Computed values

r2SCAN+rVV10 gives triclinic ordered SBr₀.₅Cl₀.₅ in P1 an electrons per atom (filled shells, S 3p) of 3.9, an electrons per atom (filled shells, Br 4p) of 5.1, a band centre from the valence band top (filled shells, Br 4p) of -1.79 eV, an electrons per atom (filled shells, Cl 3p) of 5.2 and a band centre from the valence band top (filled shells, Cl 3p) of -2.63 eV.

r²SCAN gives monoclinic Cs₂KNa₂ReO₆ in C2/m a field gradient Vzz (Cs) of 17.4 ×10²¹ V/m², a field gradient's asymmetry (Cs) of 0.37, a quadrupole coupling size (Cs) of 1.45 MHz, a highest NQR line (Cs) of 0.306 MHz, a field gradient Vzz (K) of -5.43 ×10²¹ V/m² and a field gradient's asymmetry (K) of 0.29.

r²SCAN gives monoclinic V₂FePt₈ in C2/m a mean Bader basin volume (V) of 9.0 Å³, a mean Bader basin volume (Fe) of 9.8 Å³ and a mean Bader basin volume (Pt) of 16.7 Å³.

r²SCAN gives tetragonal Hf₄PdZn₃ in P4/mmm a states at Fermi level with spin-orbit coupling of 0.53 per eV per atom.

r²SCAN gives CrRh4CuGa2 in P4/mmm an electrons per atom (filled shells, Ga 4s) of 1.2, a band centre from the Fermi level (filled shells, Ga 4s) of -7.29 eV, an electrons per atom (filled shells, Ga 4p) of 2.2 and a band centre from the Fermi level (filled shells, Ga 4p) of -3.97 eV.

r²SCAN gives hexagonal LuZn₃N₃ in P6₃/mmc a hole mass (in the ab plane) of 0.60 m_e and a hole mass (along c) of 3.3 m_e.

r²SCAN predicts that tetragonal WFe₂Ni in I4̄m2 has a mean interband ε2 from 800 to 2500 nm of 35.

r2SCAN shifted to the HSE06 gap gives Na4PbO4 in P-1 a refractive index at 589 nm (at 34° from b) of 1.87, a refractive index at 589 nm (at 39° from a) of 1.88 and a refractive index at 589 nm (at 19° from c) of 1.98.